First-principles data

[transition-state theory on CCSD(T)//PBE0-D3(BJ)] gas-phase reaction In(OiPr)3 + NH3 → In(NH2)(OiPr)2 + iPrOH (remark: not checked against measurements; the saddle lies below the separated products; the reactants first form a complex; the barrier from the reactants' complex may be much higher): log10 of the rate per molecule in s⁻¹ under 100 Pa of the co-reactant (200 °C) = 6.0, log10 of the rate per molecule in s⁻¹ under 100 Pa of the co-reactant (300 °C) = 5.4, log10 of the rate per molecule in s⁻¹ under 100 Pa of the co-reactant (400 °C) = 5.0